Computed values

With r²SCAN, we obtain for LaPt<sub>4</sub>Tl intermetallic [P6<sub>3</sub>mc] a volume per atom of 19.4 Å3/atom.
Calculations on magnesium orthosilicate (Mg<sub>2</sub>SiO<sub>4</sub>) [Pbam] with an optimally tuned hybrid (PBE-based) yield a computed optimally tuned hybrid-functional separation between the lowest direct gap and the fundamental gap of 0.00 eV, a tuned fraction of short-range exact exchange of 33.1 % and a quadratic spread of the Wannier function used to tune the functional of 0.84 Å².